{"compound": "CrRh₄CuGa₂", "space_group": "P4/mmm, tetragonal", "system": "germanium substituting for gallium (site 2 of 2), site fraction 1/8", "method": "DFT (PBEsol)", "lattice constant a [Å]": 4.170, "lattice constant c [Å]": 6.019, "mean distance from the doped site to its 8 nearest neighbours [Å]": 2.548, "change in volume per atom [%]": 0.071}
{"compound": "HfNb2Si2C5", "space_group": "Cm", "system": "Ta substituting for Nb (site 2 of 2), 1 in 6", "method": "DFT (PBEsol)", "lattice constant a [Å]": 5.663, "lattice constant b [Å]": 3.270, "lattice constant c [Å]": 13.99, "mean distance from the doped site to its 4 nearest neighbours [Å]": 2.065, "change in volume per atom [%]": -0.006}
{"compound": "stannite Cu₂ZnGeTe₄", "system": "iridium substituting for copper, site fraction 1/8", "method": "DFT (r2SCAN)", "lattice constant a [Å]": 6.048, "lattice constant c [Å]": 11.98, "mean distance from the doped site to its 4 nearest neighbours [Å]": 2.540, "change in volume per atom [%]": 0.636}
{"compound": "ordered Hf₀.₅Ti₀.₅SeTe", "space_group": "P-3m1, trigonal", "method": "r2SCAN+D3(BJ)", "lattice constant a [Å]": 3.750, "lattice constant c [Å]": 12.74}
{"compound": "KLaTi2O6", "space_group": "Imm2", "method": "DFT (r2SCAN)", "lattice constant a [Å]": 5.523, "lattice constant b [Å]": 7.786, "lattice constant c [Å]": 5.536}
{"compound": "Sn₂Te₂Se", "system": "bromine substituting for selenium in a sheet, site fraction 1/7", "method": "DFT (r2SCAN)", "lattice constant a [Å]": 4.201, "height between the outermost atoms [Å]": 6.952, "mean distance from the doped site to its 6 nearest neighbours [Å]": 3.147, "change in area per atom [%]": 0.791}
{"compound": "Hf₆Zn₇", "space_group": "R-3m, rhombohedral", "method": "DFT (r2SCAN)", "lattice constant a [Å]": 5.199, "lattice constant c [Å]": 28.68, "density [g/cm³]": 11.35, "mean distance to the nearest neighbour [Å]": 2.709, "shortest distance between two atoms [Å]": 2.559}
{"compound": "Hg₂ZnS₂Se", "space_group": "Cm, monoclinic", "method": "DFT (r2SCAN)", "lattice constant a [Å]": 13.62, "lattice constant b [Å]": 4.091, "lattice constant c [Å]": 11.81}
{"compound": "HfPd₉Zn₂", "space_group": "P4/mmm, tetragonal", "method": "DFT (r2SCAN)", "lattice constant a [Å]": 3.930, "lattice constant c [Å]": 11.64}
{"compound": "NaGaSi", "space_group": "P63/mmc", "method": "DFT (r2SCAN)", "lattice constant a [Å]": 4.097, "lattice constant c [Å]": 9.327, "density [g/cm³]": 2.959, "mean distance to the nearest neighbour [Å]": 2.684, "shortest distance between two atoms [Å]": 2.365}
{"compound": "RbNaS", "space_group": "P4/nmm, tetragonal", "system": "zinc substituting for sodium, site fraction 1/8", "method": "DFT (r2SCAN)", "lattice constant a [Å]": 4.725, "lattice constant c [Å]": 7.531, "mean distance from the doped site to its 4 nearest neighbours [Å]": 2.513, "change in volume per atom [%]": 1.159}
{"compound": "Zr2Mo6S15Cl", "space_group": "P1", "method": "r2SCAN+D3(BJ)", "lattice constant a [Å]": 6.492, "lattice constant b [Å]": 6.540, "lattice constant c [Å]": 12.70}
{"compound": "Ta₃AlC₂ MAX phase", "method": "DFT (r2SCAN)", "lattice constant a [Å]": 3.088, "lattice constant c [Å]": 19.19, "lab value": "a = 3.09, c = 19.15 Å (MAX phase)"}
{"compound": "BaMg₂Ag₄", "space_group": "I4/mmm, tetragonal", "system": "tin substituting for magnesium, site fraction 1/8", "method": "DFT (r2SCAN)", "lattice constant a [Å]": 7.342, "lattice constant c [Å]": 5.831, "mean distance from the doped site to its 10 nearest neighbours [Å]": 3.063, "change in volume per atom [%]": 0.228}
{"compound": "Zn₂PbSiAs₄", "space_group": "Fmm2, orthorhombic", "method": "DFT (r2SCAN)", "lattice constant a [Å]": 8.179, "lattice constant b [Å]": 8.187, "lattice constant c [Å]": 11.40, "density [g/cm³]": 5.791, "mean distance to the nearest neighbour [Å]": 2.436, "mean distance from Pb to its 4 nearest neighbours [Å]": 2.733}
{"compound": "ZrTiSi", "system": "slab model of the (001) surface, roughly 7 angstroms thick, using the ordered phase's crystallographic axes", "method": "DFT (PBEsol)", "lattice constant a [Å]": 3.735, "mean distance to the nearest neighbour [Å]": 2.670, "height between the outermost atoms [Å]": 4.977}
{"compound": "NaI₃O₈", "space_group": "P-4, tetragonal", "system": "phosphorus substituting for oxygen (site 4 of 4), with 3.12% phosphorus", "method": "hybrid DFT (HSE06)", "lattice constant a [Å]": 8.361, "lattice constant c [Å]": 5.897, "mean distance from the doped site to its nearest neighbour [Å]": 2.395, "change in volume per atom [%]": 3.710}
{"compound": "Pd₁₆Se₇", "space_group": "I-43m, cubic", "system": "manganese substituting for palladium (6-fold site), site fraction 1/32", "method": "DFT (r2SCAN)", "lattice constant a [Å]": 9.261, "mean distance from the doped site to its 6 nearest neighbours [Å]": 2.666, "change in volume per atom [%]": 0.135}
{"compound": "W₃O₈", "space_group": "P2/c, monoclinic", "system": "molybdenum substituting for tungsten (site 1 of 2), site fraction 1/12", "method": "DFT (r2SCAN)", "lattice constant a [Å]": 4.946, "lattice constant b [Å]": 5.831, "lattice constant c [Å]": 10.54, "mean distance from the doped site to its 6 nearest neighbours [Å]": 2.059, "change in volume per atom [%]": 0.429}
{"compound": "Zr₃PdNiCuAl₃", "space_group": "P-6, hexagonal", "method": "DFT (r2SCAN)", "lattice constant a [Å]": 6.654, "lattice constant c [Å]": 3.912, "density [g/cm³]": 6.456, "mean distance to the nearest neighbour [Å]": 2.600, "mean distance from Zr to its 11 nearest neighbours [Å]": 2.938}
{"compound": "Mg₂SiO₄", "space_group": "Cmc2₁, orthorhombic", "system": "rhenium substituting for magnesium (4-fold site), site fraction 1/12", "method": "DFT (r2SCAN)", "lattice constant a [Å]": 2.775, "lattice constant b [Å]": 9.395, "lattice constant c [Å]": 9.591, "mean distance from the doped site to its 4 nearest neighbours [Å]": 2.047, "change in volume per atom [%]": 3.003}
{"compound": "Sr2RuGaN", "space_group": "P4/mmm", "method": "DFT (r2SCAN)", "lattice constant a [Å]": 5.374, "lattice constant c [Å]": 3.804}
{"compound": "Sc₂BiS", "space_group": "Pmmn, orthorhombic", "method": "DFT (r2SCAN)", "lattice constant a [Å]": 3.926, "lattice constant b [Å]": 6.561, "lattice constant c [Å]": 7.006, "density [g/cm³]": 6.090, "mean distance to the nearest neighbour [Å]": 2.728, "mean distance from Bi to its 6 nearest neighbours [Å]": 2.974}
{"compound": "Cu₃NbSe₃Te", "space_group": "R3m, rhombohedral", "system": "sulfur substituting for tellurium, site fraction 1/4", "method": "DFT (r2SCAN)", "lattice constant a [Å]": 8.111, "lattice constant c [Å]": 9.805, "mean distance from the doped site to its 4 nearest neighbours [Å]": 2.337, "change in volume per atom [%]": -1.609}